Crystal	Symmetry	Case	Method	Mean outward relaxation of the nearest neighbours around the defect [angstrom]	Maximum host-atom displacement [angstrom]
Sr2MnS2F2	P-4m2	neutral Mn(Sr), 28 atoms per supercell	DFT (PBEsol)	-0.137	0.154